DFT results

crystal	symmetry	case	functional	remark	theoretical band-gap energy [eV]
gallium aluminum arsenide GaAl₄As₅	Imm2	(100) facet, 4.1 Å slab	RPBE	doubtful: the k-points may have missed a band edge, or a crossing of bands	2.0
(001)-oriented rock salt magnesium sulfide surface	Fm3̄m	10.4 Å slab	PBEsol	-	2.9
BaSrSnTiO₆	F4̄3m	-	WC	-	2.8
Pb₂SnSTe₂	Cm	-	PBEsol	-	0.2